Simulation summary

Hf5 Si4 [P4₁2₁2], single manganese impurity atom by PBEsol => heat of solution of Mn 0.46 eV, heat of solution of Mn at saturation 0.79 eV, change of volume by one atom of Mn -10.6 Å³
FeCo10B3 [Fm-3m], dilute Mn solute by r2SCAN => heat of solution of Mn -0.47 eV, heat of solution of Mn at saturation 0.12 eV, change of volume by one atom of Mn 1.2 Å³
Cu1 Ge3 Y2 [Fmmm], single manganese impurity atom by r2SCAN => heat of solution of Mn 0.28 eV, heat of solution of Mn at saturation 0.76 eV, change of volume by one atom of Mn 5.9 Å³
Hf3 N4 Sc2 [P3̄m1], single manganese impurity atom by PBEsol => heat of solution of Mn 1.68 eV, heat of solution of Mn at saturation 2.01 eV, change of volume by one atom of Mn -6.9 Å³
Fe3Co4Ge2 [P-3m1], dilute Mn solute by r2SCAN => heat of solution of Mn -0.48 eV, heat of solution of Mn at saturation 0.01 eV, change of volume by one atom of Mn 1.0 Å³
Zr5C4 [R-3m], dilute Mn solute by r2SCAN => heat of solution of Mn 0.75 eV, heat of solution of Mn at saturation 0.89 eV, change of volume by one atom of Mn -4.5 Å³